Computed values

- bare w-ZnO(10-10), Zn atom (in C2H5Zn; bonded to C, and to O of the surface) of the adsorbed product of the step ZnEt2 → ZnEt* + Et*, adsorption density 0.75 nm⁻²: PBEsol ΔSCF on r²SCAN+rVV10 geometries (remark: not checked against measurements; the product may have lower forms) ΔBE of Zn 2p3/2 vs. 2-fold C-coordinated Zn in gas-phase Zn(C2H5)2 -0.89 eV